DFT results

At the PBEsol level, BeRbBr2Cl (Cmc2_1, No. 36) shows a mean electronic dielectric constant ε_∞ of 2.773 and a polarization-averaged long-wavelength refractive index of 1.665.
According to PBEsol, BiCa4TeSBr (I-4m2, No. 119) (remark: doubtful) has a mean electronic dielectric constant ε_∞ of 7.358 and a polarization-averaged long-wavelength refractive index of 2.713.
At the PBEsol level, Pb3SrS4 (Cmmm, No. 65) (remark: doubtful) shows a mean electronic dielectric constant ε_∞ of 12.15 and a polarization-averaged long-wavelength refractive index of 3.486.
At the r2SCAN level, ScY2Li3S3Te3 (P31m, No. 157) shows a mean electronic dielectric constant ε_∞ of 5.980 and a polarization-averaged long-wavelength refractive index of 2.445.
According to PBEsol, ordered GaMo0.5W0.5O4F (P-4m2, No. 115) has a mean electronic dielectric constant ε_∞ of 3.447, a polarization-averaged long-wavelength refractive index of 1.857 and a birefringence (n_e − n_o) of -0.148.
According to LDA+U, AlAuI4 (I-4, No. 82) has a mean electronic dielectric constant ε_∞ of 4.711, a polarization-averaged long-wavelength refractive index of 2.171 and a birefringence (n_e − n_o) of 0.074.
At the PBEsol level, ordered CaCd0.5Zn1.5Se3 (P3m1, No. 156) (remark: doubtful) shows a mean electronic dielectric constant ε_∞ of 6.241 and a polarization-averaged long-wavelength refractive index of 2.498.
At the PBEsol level, Zn2HgBeMg2S6 (C2, No. 5) shows a mean electronic dielectric constant ε_∞ of 5.798 and a polarization-averaged long-wavelength refractive index of 2.408.
According to PBEsol, Lu4PbBaO8 (Amm2, No. 38) has a mean electronic dielectric constant ε_∞ of 5.011 and a polarization-averaged long-wavelength refractive index of 2.239.
At the r2SCAN level, NaGeH3 (P2_1/m, No. 11) shows a mean electronic dielectric constant ε_∞ of 3.810 and a polarization-averaged long-wavelength refractive index of 1.952.
According to r2SCAN, HfNa2Cs2Te4 (C222, No. 21) has a mean electronic dielectric constant ε_∞ of 3.806 and a polarization-averaged long-wavelength refractive index of 1.951.
According to PBEsol, ScGaInP3 (P6_3mc, No. 186) (remark: doubtful) has a mean electronic dielectric constant ε_∞ of 10.49 and a polarization-averaged long-wavelength refractive index of 3.240.